Computed values

r²SCAN with spin–orbit coupling + Boltzmann transport with a constant mean free path gives the Nb-Be compound NbBe12 (I4/mmm) (DFT-r2SCAN optimised crystal structure) (remark: the same calculation in r2SCAN missed its lab check) an ordinary weak-field Hall coefficient at 295 K (negative if electron-like) (field along a) of 3.11 ×10⁻¹⁰ m³/C, an ordinary weak-field Hall coefficient at 295 K (negative if electron-like) (field along c) of 7.43 ×10⁻¹⁰ m³/C and an ordinary weak-field Hall coefficient at 295 K (negative if electron-like) (averaged over directions) of 4.55 ×10⁻¹⁰ m³/C.
LAK + Boltzmann transport with a constant relaxation time predicts that SrRh2Ge2 (strontium rhodium germanide) (I4/mmm) (DFT-r2SCAN optimised crystal structure) (remark: the same calculation in r2SCAN missed its lab check on Hall coefficients for a constant mean free path; the mean Hall coefficient's sign depends on the scattering that is assumed) has an ordinary weak-field Hall coefficient at 295 K (negative if electron-like) (field along a) of 4.88 ×10⁻¹⁰ m³/C, an ordinary weak-field Hall coefficient at 295 K (negative if electron-like) (field along c) of -3.82 ×10⁻¹⁰ m³/C and an ordinary weak-field Hall coefficient at 295 K (negative if electron-like) (averaged over directions) of 1.98 ×10⁻¹⁰ m³/C.
HSE06 + Boltzmann transport with a constant relaxation time gives MoPt2 (Immm) (r2SCAN structure, axes a < b < c) (remark: the same calculation in r2SCAN missed its lab check on Hall coefficients for a constant mean free path; the lattice has imaginary phonons at 295 K in one or more functionals; so anisotropic that a polycrystal's value can lie far from the mean) an ordinary weak-field Hall coefficient at 295 K (negative if electron-like) (field along a) of 4.02 ×10⁻¹⁰ m³/C, an ordinary weak-field Hall coefficient at 295 K (negative if electron-like) (field along b) of 0.834 ×10⁻¹⁰ m³/C, an ordinary weak-field Hall coefficient at 295 K (negative if electron-like) (field along c) of 1.71 ×10⁻¹⁰ m³/C and an ordinary weak-field Hall coefficient at 295 K (negative if electron-like) (averaged over directions) of 2.19 ×10⁻¹⁰ m³/C.
HSE06 + Boltzmann transport with a constant mean free path gives the Y-Rh compound YRh5 (P6/mmm) (DFT-r2SCAN optimised crystal structure) (remark: the same calculation in r2SCAN missed its lab check) an ordinary weak-field Hall coefficient at 295 K (negative if electron-like) (field along a) of 0.323 ×10⁻¹⁰ m³/C, an ordinary weak-field Hall coefficient at 295 K (negative if electron-like) (field along c) of 1.18 ×10⁻¹⁰ m³/C and an ordinary weak-field Hall coefficient at 295 K (negative if electron-like) (averaged over directions) of 0.607 ×10⁻¹⁰ m³/C.
r²SCAN with spin–orbit coupling + Boltzmann transport with a constant relaxation time predicts that gamma-CuTi-type ZrAg (DFT-r2SCAN optimised crystal structure) (remark: the same calculation in r2SCAN missed its lab check on Hall coefficients for a constant mean free path; a component's sign depends on the scattering that is assumed) has an ordinary weak-field Hall coefficient at 295 K (negative if electron-like) (field along a) of 1.01 ×10⁻¹⁰ m³/C, an ordinary weak-field Hall coefficient at 295 K (negative if electron-like) (field along c) of 1.02 ×10⁻¹⁰ m³/C and an ordinary weak-field Hall coefficient at 295 K (negative if electron-like) (averaged over directions) of 1.01 ×10⁻¹⁰ m³/C.
r²SCAN with spin–orbit coupling + Boltzmann transport with a constant mean free path predicts that L12 Ni3Ge (DFT-r2SCAN optimised crystal structure) (remark: the same calculation in r2SCAN missed its lab check; the mean Hall coefficient's sign depends on the scattering that is assumed) has an ordinary weak-field Hall coefficient at 295 K (negative if electron-like) of 0.898 ×10⁻¹⁰ m³/C.
r²SCAN with spin–orbit coupling + Boltzmann transport with a constant relaxation time gives Ba3Ge2N2 (P21/m) (r2SCAN-optimized geometry with lattice parameters b < a < c) (remark: the same calculation in r2SCAN missed its lab check on Hall coefficients for a constant mean free path; without dispersion, so weakly bound layers or chains may lie too far apart; a component's sign depends on the scattering that is assumed; so anisotropic that a polycrystal's value can lie far from the mean; numerically unsure, as it hardly conducts in one direction) an ordinary weak-field Hall coefficient at 295 K (negative if electron-like) (averaged over directions) of -11.3 ×10⁻¹⁰ m³/C.
r²SCAN with spin–orbit coupling + Boltzmann transport with a constant relaxation time predicts that CaNiGe (calcium nickel germanide) (P4/nmm) (DFT-r2SCAN optimised crystal structure) (remark: the same calculation in r2SCAN missed its lab check on Hall coefficients for a constant mean free path; so anisotropic that a polycrystal's value can lie far from the mean) has an ordinary weak-field Hall coefficient at 295 K (negative if electron-like) (field along a) of 1.79 ×10⁻¹⁰ m³/C, an ordinary weak-field Hall coefficient at 295 K (negative if electron-like) (field along c) of 1.79 ×10⁻¹⁰ m³/C and an ordinary weak-field Hall coefficient at 295 K (negative if electron-like) (averaged over directions) of 1.79 ×10⁻¹⁰ m³/C.
r²SCAN + Boltzmann transport with a constant relaxation time gives Nb5N6 (P63/mcm) (r2SCAN structure) (remark: this method missed its lab check on Hall coefficients for a constant mean free path; a component's sign depends on the scattering that is assumed) an ordinary weak-field Hall coefficient at 295 K (negative if electron-like) (field along a) of -7.32 ×10⁻¹⁰ m³/C, an ordinary weak-field Hall coefficient at 295 K (negative if electron-like) (field along c) of -1.82 ×10⁻¹⁰ m³/C and an ordinary weak-field Hall coefficient at 295 K (negative if electron-like) (averaged over directions) of -5.49 ×10⁻¹⁰ m³/C.
HSE06 + Boltzmann transport with a constant mean free path predicts that the Al-Ti compound Al2Ti (Cmmm) (at the r2SCAN equilibrium geometry, lattice constants ordered a < c < b) (remark: the same calculation in r2SCAN missed its lab check) has an ordinary weak-field Hall coefficient at 295 K (negative if electron-like) (field along a) of 1.72 ×10⁻¹⁰ m³/C, an ordinary weak-field Hall coefficient at 295 K (negative if electron-like) (field along b) of 4.87 ×10⁻¹⁰ m³/C, an ordinary weak-field Hall coefficient at 295 K (negative if electron-like) (field along c) of 2.53 ×10⁻¹⁰ m³/C and an ordinary weak-field Hall coefficient at 295 K (negative if electron-like) (averaged over directions) of 3.04 ×10⁻¹⁰ m³/C.
LAK + Boltzmann transport with a constant relaxation time predicts that Sc4Ir7Si6 (scandium iridium silicide) (Im-3m) (DFT-r2SCAN optimised crystal structure) (remark: the same calculation in r2SCAN missed its lab check on Hall coefficients for a constant mean free path; the mean Hall coefficient's sign depends on the scattering that is assumed) has an ordinary weak-field Hall coefficient at 295 K (negative if electron-like) of -1.78 ×10⁻¹⁰ m³/C.
PBEsol + Boltzmann transport with a constant relaxation time predicts that tetragonal YC2 (DFT-r2SCAN optimised crystal structure) (remark: the same calculation in r2SCAN missed its lab check on Hall coefficients for a constant mean free path) has an ordinary weak-field Hall coefficient at 295 K (negative if electron-like) (field along a) of -2.92 ×10⁻¹⁰ m³/C, an ordinary weak-field Hall coefficient at 295 K (negative if electron-like) (field along c) of -1.62 ×10⁻¹⁰ m³/C and an ordinary weak-field Hall coefficient at 295 K (negative if electron-like) (averaged over directions) of -2.49 ×10⁻¹⁰ m³/C.
PBEsol + Boltzmann transport with electron-phonon scattering gives CsCl-type ScIr (remark: the same calculation in r2SCAN missed its lab check on Hall coefficients for a constant mean free path; may not be converged) an ordinary weak-field Hall coefficient at 295 K (negative if electron-like) of 2.64 ×10⁻¹⁰ m³/C and a phonon-limited Hall mobility at 295 K of 84 cm²/(V s).
PBEsol + Boltzmann transport with a constant mean free path gives Ta2N (tantalum nitride) (P-3m1) (DFT-r2SCAN optimised crystal structure) (remark: the same calculation in r2SCAN missed its lab check) an ordinary weak-field Hall coefficient at 295 K (negative if electron-like) (field along a) of -0.625 ×10⁻¹⁰ m³/C, an ordinary weak-field Hall coefficient at 295 K (negative if electron-like) (field along c) of -1.11 ×10⁻¹⁰ m³/C and an ordinary weak-field Hall coefficient at 295 K (negative if electron-like) (averaged over directions) of -0.786 ×10⁻¹⁰ m³/C.
LAK + Boltzmann transport with a constant mean free path gives the Ba-Bi compound Ba4Bi3 (I-43d) (DFT-r2SCAN optimised crystal structure) (remark: the same calculation in r2SCAN missed its lab check; without dispersion, so weakly bound layers or chains may lie too far apart) an ordinary weak-field Hall coefficient at 295 K (negative if electron-like) of 14.8 ×10⁻¹⁰ m³/C.
LAK + Boltzmann transport with a constant mean free path gives Sc3RuC4 (scandium ruthenium carbide) (Immm) (r2SCAN-optimized geometry with lattice parameters a < b < c) (remark: the same calculation in r2SCAN missed its lab check; the lattice has imaginary phonons at 295 K in one or more functionals; the mean Hall coefficient's sign depends on the scattering that is assumed; so anisotropic that a polycrystal's value can lie far from the mean) an ordinary weak-field Hall coefficient at 295 K (negative if electron-like) (field along a) of -1.86 ×10⁻¹⁰ m³/C, an ordinary weak-field Hall coefficient at 295 K (negative if electron-like) (field along b) of 0.983 ×10⁻¹⁰ m³/C, an ordinary weak-field Hall coefficient at 295 K (negative if electron-like) (field along c) of -0.225 ×10⁻¹⁰ m³/C and an ordinary weak-field Hall coefficient at 295 K (negative if electron-like) (averaged over directions) of -0.367 ×10⁻¹⁰ m³/C.
HSE06 + Boltzmann transport with a constant relaxation time predicts that Nb3Ni2Si (niobium nickel silicide) (Fd-3m) (DFT-r2SCAN optimised crystal structure) (remark: the same calculation in r2SCAN missed its lab check on Hall coefficients for a constant mean free path; may not be converged) has an ordinary weak-field Hall coefficient at 295 K (negative if electron-like) of 1.99 ×10⁻¹⁰ m³/C.
r²SCAN with spin–orbit coupling + Boltzmann transport with a constant relaxation time gives the Sr-Pd-In compound SrPdIn (Pnma) (r2SCAN-optimized geometry with lattice parameters b < a < c) (remark: the same calculation in r2SCAN missed its lab check on Hall coefficients for a constant mean free path; so anisotropic that a polycrystal's value can lie far from the mean) an ordinary weak-field Hall coefficient at 295 K (negative if electron-like) (field along a) of 2.93 ×10⁻¹⁰ m³/C, an ordinary weak-field Hall coefficient at 295 K (negative if electron-like) (field along b) of -1.20 ×10⁻¹⁰ m³/C, an ordinary weak-field Hall coefficient at 295 K (negative if electron-like) (field along c) of 2.22 ×10⁻¹⁰ m³/C and an ordinary weak-field Hall coefficient at 295 K (negative if electron-like) (averaged over directions) of 1.32 ×10⁻¹⁰ m³/C.
r²SCAN + Boltzmann transport with a constant relaxation time gives Y3Ge5 (Fdd2) (r2SCAN structure, axes a < c < b) (remark: this method missed its lab check on Hall coefficients for a constant mean free path; a component's sign depends on the scattering that is assumed; so anisotropic that a polycrystal's value can lie far from the mean) an ordinary weak-field Hall coefficient at 295 K (negative if electron-like) (field along a) of 1.31 ×10⁻¹⁰ m³/C, an ordinary weak-field Hall coefficient at 295 K (negative if electron-like) (field along b) of -0.637 ×10⁻¹⁰ m³/C, an ordinary weak-field Hall coefficient at 295 K (negative if electron-like) (field along c) of 9.14 ×10⁻¹⁰ m³/C and an ordinary weak-field Hall coefficient at 295 K (negative if electron-like) (averaged over directions) of 3.27 ×10⁻¹⁰ m³/C.
r²SCAN + Boltzmann transport with a constant relaxation time predicts that the Pd-Ga compound Pd3Ga7 (Im-3m) (DFT-r2SCAN optimised crystal structure) (remark: this method missed its lab check on Hall coefficients for a constant mean free path; the mean Hall coefficient's sign depends on the scattering that is assumed) has an ordinary weak-field Hall coefficient at 295 K (negative if electron-like) of -0.715 ×10⁻¹⁰ m³/C.
r²SCAN + Boltzmann transport with electron-phonon scattering gives MoSi2-type Zr2Pd (remark: this method missed its lab check on Hall coefficients for a constant mean free path) an ordinary weak-field Hall coefficient at 295 K (negative if electron-like) (field along a) of 2.94 ×10⁻¹⁰ m³/C, an ordinary weak-field Hall coefficient at 295 K (negative if electron-like) (field along c) of -3.52 ×10⁻¹⁰ m³/C, an ordinary weak-field Hall coefficient at 295 K (negative if electron-like) (averaged over directions) of 0.790 ×10⁻¹⁰ m³/C and a phonon-limited Hall mobility at 295 K (from the means over directions) of 3.9 cm²/(V s).
LAK + Boltzmann transport with a constant mean free path gives the Ca-Au compound Ca5Au3 (I4/mcm) (DFT-r2SCAN optimised crystal structure) (remark: the same calculation in r2SCAN missed its lab check; a component's sign depends on the scattering that is assumed) an ordinary weak-field Hall coefficient at 295 K (negative if electron-like) (field along a) of -8.58 ×10⁻¹⁰ m³/C, an ordinary weak-field Hall coefficient at 295 K (negative if electron-like) (field along c) of 0.716 ×10⁻¹⁰ m³/C and an ordinary weak-field Hall coefficient at 295 K (negative if electron-like) (averaged over directions) of -5.48 ×10⁻¹⁰ m³/C.
r²SCAN + Boltzmann transport with electron-phonon scattering predicts that LiCu2Ge (lithium copper germanide) (Fm-3m) (remark: this method missed its lab check on Hall coefficients for a constant mean free path) has an ordinary weak-field Hall coefficient at 295 K (negative if electron-like) of 1.33 ×10⁻¹⁰ m³/C and a phonon-limited Hall mobility at 295 K of 19 cm²/(V s).
PBEsol + Boltzmann transport with a constant mean free path predicts that LaOsGe3 (lanthanum osmium germanide) (I4mm) (DFT-r2SCAN optimised crystal structure) (remark: the same calculation in r2SCAN missed its lab check) has an ordinary weak-field Hall coefficient at 295 K (negative if electron-like) (field along a) of 0.124 ×10⁻¹⁰ m³/C, an ordinary weak-field Hall coefficient at 295 K (negative if electron-like) (field along c) of 1.66 ×10⁻¹⁰ m³/C and an ordinary weak-field Hall coefficient at 295 K (negative if electron-like) (averaged over directions) of 0.635 ×10⁻¹⁰ m³/C.